First-principles data

| Formula | Space group | Case | Functional | Result |
|---|---|---|---|---|
| rock-salt InP | Fm-3m | Mg substituting for In, 1 in 16 | OFR2 | mean density of states in a window of roughly ±0.4 eV centred on E_F 0.506 states/eV per atom |
| Nb5Si3 (niobium silicide) | Fmmm | Bi_Nb (4-fold site), substitution level 1/20 | rVV10 | mean density of states in a window of roughly ±0.4 eV centred on E_F 0.507 states/eV per atom |
| Pd3Ag5 | Cmmm | neutral Pd-on-Ag antisite (site 3 of 3), 32-atom cell | PBEsol | mean density of states in a window of roughly ±0.4 eV centred on E_F 0.496 states/eV per atom |
| La2Pt4Al3Si | P-4m2 | neutral Pt interstitial, 30-atom cell | HSE06 | mean density of states in a window of roughly ±0.4 eV centred on E_F 0.433 states/eV per atom |
| A15 V3Au | Pm-3n | Pd_Au, substitution level 1/8 | PBEsol | mean density of states in a window of roughly ±0.4 eV centred on E_F 1.377 states/eV per atom; spin polarisation of the electronic states near the Fermi level 2.22 %; total spin moment per cell 3.624 Bohr magnetons; maximum local spin moment 0.134 Bohr magnetons |
| VTaC2 (vanadium tantalum carbide) | P4mm | neutral Ta_V (site 3 of 3), supercell of 48 atoms | vdW-DF3-opt1 | mean density of states in a window of roughly ±0.4 eV centred on E_F 0.454 states/eV per atom |
| SmRh3C | R-3m | - | PBEsol | mean density of states in a window of roughly ±0.4 eV centred on E_F 1.774 states/eV per atom; spin polarisation of the electronic states near the Fermi level 80.38 %; maximum local spin moment 5.208 Bohr magnetons |
| Y4PSe2S | P2/m | - | BEEF-vdW | mean density of states in a window of roughly ±0.4 eV centred on E_F 0.384 states/eV per atom |